Computed values

* Ba4Fe2O16Si3Zn3 in P1: r2SCAN largest atomic moment 3.49 μB, magnetisation 0.00 T, lead of parallel spins over the best other order -325 meV per magnetic atom
* Ge3MoP5 in P23: r²SCAN+rVV10 volume 17 Å³/atom
* copper gallium tantalum selenide (Cu2Ga2TaSe5) in C2/m: r²SCAN+rVV10 net moment 0.0 μB/atom
* intermetallic Sc2Fe(01-2) surface in P-1: r2SCAN work function 3.0 eV
* scandium rhodium oxide (ScRh3O6) in Pc: r2SCAN calculated band gap 1.1 eV
* vanadium molybdenum nitride (VMo2N3) in Pmn21: r2SCAN bulk modulus 352 GPa
* barium titanium oxide (BaTiO) in I4/mmm: r2SCAN density 5.60 g/cm³, energy above competing phases 211 meV/atom, cohesive energy 4.93 eV/atom
* MoSe3 in P-62m: r²SCAN+rVV10 net moment 0.0 μB/atom